| crystal | case | functional | remark | result |
|---|---|---|---|---|
| wurtzite ZnO with Hf on 4.17% of the cation sites and compensating vacancies on 4.17% of the cation sites | stress-free, one quasi-random Zn44Hf2O48 cell, single domain | LDA | the same calculation in r2SCAN+rVV10 missed its lab check | piezoelectric constant d33 14.7 pm/V; piezoelectric constant d31 -7.0 pm/V; piezoelectric constant d15 -14.3 pm/V; piezoelectric constant d33,f of a clamped film (along c) 6.33 pm/V |
| Y,Ce-codoped polar orthorhombic (Pca2_1) HfO2 with Y on 12.5% and Ce on 6.25% of the cation sites and compensating vacancies on 3.12% of the O sites | unstressed, one Hf26Y4Ce2O62 special quasi-random structure, single-domain, long axis labelled 1, positive 3 along the polarization relative to the fluorite parent phase | PBEsol | not checked against measurements; the polar phase is strongly distorted | piezoelectric constant d33 -1.0 pm/V; piezoelectric constant d31 1.1 pm/V; piezoelectric constant d32 -1.8 pm/V; piezoelectric constant d15 4.4 pm/V; piezoelectric constant d24 8.5 pm/V; piezoelectric constant d33,f of a clamped film (along c) -1.31 pm/V |
| wz-AlN:Ca,Ge with 8.33% Ca and 8.33% Ge as percentages of all cation sites | fully relaxed, single Al40Ca4Ge4N48 SQS, single domain | r²SCAN+rVV10 | this method missed its lab check | piezoelectric constant d33 6.0 pm/V; piezoelectric constant d31 -2.5 pm/V; piezoelectric constant d15 -3.7 pm/V; piezoelectric constant d33,f of a clamped film (along c) 4.33 pm/V |
| wurtzite ZnO with Li on 8.33% of the cation sites and compensating vacancies on 4.17% of the O sites | stress-free, one quasi-random Zn44Li4O46 cell, single domain | HSE06 | the same calculation in r2SCAN+rVV10 missed its lab check | piezoelectric constant d33 10.8 pm/V; piezoelectric constant d31 -5.1 pm/V; piezoelectric constant d15 -10.5 pm/V; piezoelectric constant d33,f of a clamped film (along c) 6.03 pm/V |
| wz-GaN with a cation-site Yb concentration of 25% | fully relaxed, single Ga36Yb12N48 SQS, single domain | r2SCAN | the same calculation in r2SCAN+rVV10 missed its lab check | piezoelectric constant d33 9.8 pm/V; piezoelectric constant d31 -4.2 pm/V; piezoelectric constant d15 -3.8 pm/V; piezoelectric constant d33,f of a clamped film (along c) 6.00 pm/V |
| Ga/Ta co-substituted Pca2₁ ZrO2 (Ga on 6.25% of cation sites, Ta on 6.25% of cation sites) | unstressed, one Zr28Ga2Ta2O64 special quasi-random structure, single-domain, long axis labelled 1, positive 3 along the polarization relative to the fluorite parent phase | r2SCAN | not checked against measurements | piezoelectric constant d33 -2.1 pm/V; piezoelectric constant d31 -8.4 pm/V; piezoelectric constant d32 -3.2 pm/V; piezoelectric constant d15 -7.0 pm/V; piezoelectric constant d24 11.6 pm/V; piezoelectric constant d33,f of a clamped film (along c) -4.86 pm/V |
| Sc/Ta co-substituted Pca2₁ Hf0.5Zr0.5O2 (Sc on 6.25% of cation sites, Ta on 6.25% of cation sites) | unstressed, one Hf14Zr14Sc2Ta2O64 special quasi-random structure, single-domain, long axis labelled 1, positive 3 along the polarization relative to the fluorite parent phase | r2SCAN | not checked against measurements | piezoelectric constant d33 -1.7 pm/V; piezoelectric constant d31 -4.5 pm/V; piezoelectric constant d32 -2.1 pm/V; piezoelectric constant d15 -4.0 pm/V; piezoelectric constant d24 7.5 pm/V; piezoelectric constant d33,f of a clamped film (along c) -3.54 pm/V |
| polar orthorhombic (Pca21) Hf0.5Zr0.5O2 with Yb on 12.5% of the cation sites and compensating vacancies on 3.12% of the O sites | stress-free, one quasi-random Hf14Zr14Yb4O62 cell, single domain, axis 1 the long one and 3 along the polarization as counted from fluorite | r2SCAN | not checked against measurements; functionals disagree widely | piezoelectric constant d33 -0.5 pm/V; piezoelectric constant d33,f of a clamped film (along c) -1.12 pm/V |
| Pca2₁ HfO2 with Zr on 50% of cation sites, the dopants filling neighbouring cation planes one after another along b | fully relaxed Hf16Zr16O64 supercell, single-domain, x_1 along the long axis and x_3 along P, with P referenced to fluorite | r²SCAN+rVV10 | not checked against measurements | piezoelectric constant d33 -2.4 pm/V; piezoelectric constant d31 -2.4 pm/V; piezoelectric constant d32 -2.4 pm/V; piezoelectric constant d15 -2.5 pm/V; piezoelectric constant d24 7.3 pm/V; piezoelectric constant d33,f of a clamped film (along c) -3.91 pm/V |
| polar orthorhombic (Pca21) ZrO2 with Ce on 9.38% of the cation sites | stress-free, one quasi-random Zr29Ce3O64 cell, single domain, axis 1 the long one and 3 along the polarization as counted from fluorite | LDA | not checked against measurements | piezoelectric constant d33 -4.3 pm/V; piezoelectric constant d31 0.3 pm/V; piezoelectric constant d32 -2.6 pm/V; piezoelectric constant d15 -1.1 pm/V; piezoelectric constant d24 10.0 pm/V; piezoelectric constant d33,f of a clamped film (along c) -5.20 pm/V |
| wurtzite Al0.75Sc0.25N with Be on 6.25% of the cation sites and compensating vacancies on 2.08% of the N sites | stress-free, one quasi-random Al33Sc12Be3N47 cell, single domain | LDA | the same calculation in r2SCAN+rVV10 missed its lab check | piezoelectric constant d33 17.6 pm/V; piezoelectric constant d31 -6.6 pm/V; piezoelectric constant d15 -3.1 pm/V; piezoelectric constant d33,f of a clamped film (along c) 10.16 pm/V |
| polar orthorhombic Hf0.5Zr0.5O2 with both Ge substitution (6.25% of cation sites) and uncompensated O-site vacancies (3.12% of O sites) | unstressed, one Hf15Zr15Ge2O62 special quasi-random structure, single-domain, long axis labelled 1, positive 3 along the polarization relative to the fluorite parent phase | PBEsol | not checked against measurements; functionals disagree widely | piezoelectric constant d33 -3.3 pm/V; piezoelectric constant d33,f of a clamped film (along c) -4.97 pm/V |
| wz-GaN:Mg,Zr with 8.33% Mg and 8.33% Zr as percentages of all cation sites | fully relaxed, single Ga40Mg4Zr4N48 SQS, single domain | r²SCAN+rVV10 | this method missed its lab check | piezoelectric constant d33 5.5 pm/V; piezoelectric constant d31 -2.4 pm/V; piezoelectric constant d15 -3.7 pm/V; piezoelectric constant d33,f of a clamped film (along c) 3.89 pm/V |
| wurtzite AlN with Ga on 66.7% of the cation sites | stress-free, one quasi-random Ga32Al16N48 cell, single domain | r2SCAN | the same calculation in r2SCAN+rVV10 missed its lab check | piezoelectric constant d33 3.0 pm/V; piezoelectric constant d31 -1.5 pm/V; piezoelectric constant d15 -2.9 pm/V; piezoelectric constant d33,f of a clamped film (along c) 2.26 pm/V |
| wz-Al0.75Sc0.25N:Ca,Si with 2.08% Ca and 2.08% Si as percentages of all cation sites | fully relaxed, single Al34Sc12SiCaN48 SQS, single domain | LDA | the same calculation in r2SCAN+rVV10 missed its lab check | piezoelectric constant d33 17.9 pm/V; piezoelectric constant d31 -6.7 pm/V; piezoelectric constant d15 -3.4 pm/V; piezoelectric constant d33,f of a clamped film (along c) 10.17 pm/V |
| wz-Zn0.67Mg0.33O with a cation-site Sr concentration of 4.17% | fully relaxed, single Zn30Mg16Sr2O48 SQS, single domain | PBEsol | the same calculation in r2SCAN+rVV10 missed its lab check | piezoelectric constant d33 17.5 pm/V; piezoelectric constant d31 -7.9 pm/V; piezoelectric constant d15 -11.9 pm/V; piezoelectric constant d33,f of a clamped film (along c) 8.41 pm/V |
| wurtzite AlN with Ca on 8.33% of the cation sites and Si on 8.33% of the cation sites | stress-free, one quasi-random Al40Ca4Si4N48 cell, single domain | r2SCAN | the same calculation in r2SCAN+rVV10 missed its lab check | piezoelectric constant d33 6.0 pm/V; piezoelectric constant d31 -2.4 pm/V; piezoelectric constant d15 -3.4 pm/V; piezoelectric constant d33,f of a clamped film (along c) 4.40 pm/V |
| wurtzite AlN:B with 16.7% cation substitution and B columns running along the c axis | no external stress, supercell composition Al40B8N48, one polar domain | PBEsol | the same calculation in r2SCAN+rVV10 missed its lab check | piezoelectric constant d33 6.0 pm/V; piezoelectric constant d31 -2.4 pm/V; piezoelectric constant d15 -1.9 pm/V; piezoelectric constant d33,f of a clamped film (along c) 4.43 pm/V |
| wz-BeO with a cation-site Zn concentration of 33.3% | fully relaxed, single Be32Zn16O48 SQS, single domain | PBEsol | not checked against measurements | piezoelectric constant d33 3.1 pm/V; piezoelectric constant d31 -1.7 pm/V; piezoelectric constant d15 -3.0 pm/V; piezoelectric constant d33,f of a clamped film (along c) 1.98 pm/V |
| wz-ZnO:Li,Al with 8.33% Li and 8.33% Al as percentages of all cation sites | fully relaxed, single Zn40Li4Al4O48 SQS, single domain | r²SCAN+rVV10 | this method missed its lab check | piezoelectric constant d33 13.3 pm/V; piezoelectric constant d31 -6.4 pm/V; piezoelectric constant d15 -13.1 pm/V; piezoelectric constant d33,f of a clamped film (along c) 6.60 pm/V |
| wz-Al0.67Sc0.33N:Ca,Ti with 2.08% Ca and 2.08% Ti as percentages of all cation sites | fully relaxed, single Al30Sc16TiCaN48 SQS, single domain | LDA | the same calculation in r2SCAN+rVV10 missed its lab check | piezoelectric constant d33 39.5 pm/V; piezoelectric constant d31 -13.8 pm/V; piezoelectric constant d15 -2.6 pm/V; piezoelectric constant d33,f of a clamped film (along c) 17.16 pm/V |
| wurtzite AlN with Ca on 12.5% of the cation sites and Zr on 12.5% of the cation sites | stress-free, one quasi-random Al36Ca6Zr6N48 cell, single domain | HSE06 | the same calculation in r2SCAN+rVV10 missed its lab check | piezoelectric constant d33 13.5 pm/V; piezoelectric constant d31 -5.1 pm/V; piezoelectric constant d15 -3.0 pm/V; piezoelectric constant d33,f of a clamped film (along c) 8.41 pm/V |
| polar orthorhombic (Pca21) Hf0.5Zr0.5O2 with Te on 12.5% of the cation sites | stress-free, one quasi-random Hf14Zr14Te4O64 cell, single domain, axis 1 the long one and 3 along the polarization as counted from fluorite | PBEsol | not checked against measurements; functionals disagree widely | piezoelectric constant d33 -0.7 pm/V; piezoelectric constant d33,f of a clamped film (along c) -2.46 pm/V |
| wz-AlN:Mg,Ti with 8.33% Mg and 8.33% Ti as percentages of all cation sites | fully relaxed, single Al40Mg4Ti4N48 SQS, single domain | LDA | the same calculation in r2SCAN+rVV10 missed its lab check | piezoelectric constant d33 9.9 pm/V; piezoelectric constant d31 -3.7 pm/V; piezoelectric constant d15 -2.9 pm/V; piezoelectric constant d33,f of a clamped film (along c) 6.82 pm/V |